compound	symmetry	case	functional	remark	substitutional energy [eV]
wurtzite lithium fluoride	P63mc, #186	O incorporated on the F sublattice (O_F), substituted fraction x = 1/18	SevenNet-l3i5 (machine-learned potential)	-	4.28
Sc2InAlN4	C2/m, #12	Sr incorporated on the Sc sublattice (Sr_Sc), substituted fraction x = 1/8	DFT-LDA	doubtful: it includes the strain energy of another functional's geometry	4.82
Pb2SSe	R-3m, #166	Cl incorporated on the Se sublattice (Cl_Se), substituted fraction x = 1/7	optB88-vdW	doubtful	-0.99
silver (Ag)	-	substitutional Au (Au_Ag), substituted fraction x = 1/27	vdW-DF-cx	doubtful: it includes the strain energy of another functional's geometry	-0.18
cadmium chromium selenide (CdCr2Se4)	I41/amd, #141	Ti incorporated on the Cr sublattice (Ti_Cr), substituted fraction x = 1/8	PET-OMat-S (machine-learned potential)	-	-1.20
Mg2AlIn	P2/m	Si substituting for Al, 1 in 8	DFT (PBE)	doubtful: it includes the strain energy of another functional's geometry	0.53
Hf2GaSb3	P-4m2, #115	Pb incorporated on the Ga sublattice (Pb_Ga), substituted fraction x = 1/4	PET-OMAD-S (machine-learned potential)	-	1.32
tetratin triphosphide (Sn4P3)	R-3m, #166	As incorporated on the P sublattice (As_P) (site 1 of 2), substituted fraction x = 1/12	SCAN	doubtful: it includes the strain energy of another functional's geometry	-0.04
TiTaAl4	Amm2	Ge substituting for Al (site 3 of 4), 1 in 24	DFT-LDA	doubtful: it includes the strain energy of another functional's geometry	0.34
Si4Ge3C	P-43m, #215	Pb incorporated on the Ge sublattice (Pb_Ge), substituted fraction x = 1/12	DFT (PBE)	-	1.67
delafossite copper aluminum oxide	R-3m, #166	Si incorporated on the Al sublattice (Si_Al), substituted fraction x = 1/7	PBEsol+D3(BJ)	doubtful: it includes the strain energy of another functional's geometry	2.56
LaPdCu4	R3m, #160	Au incorporated on the Pd sublattice (Au_Pd), substituted fraction x = 1/4	PET-OMat-S (machine-learned potential)	-	0.44